First-principles data

HISS run on H interstitial near where Al2O3 meets the (110) face of In0.5Ga0.5As, 6.0 Å into the amorphous Al2O3 from interface 2, the lower (110) face of In0.5Ga0.5As against Al2O3, bonded to 1 O at charge +1, bonded to 2 Al at charge -1 (remark: one site in one model; includes a wider rearrangement of the stack; its depth differs with its charge; the same calculation in HSE06 missed its lab check) finished: ε(+1/-1) − E_VBM, In0.5Ga0.5As = 0.30 eV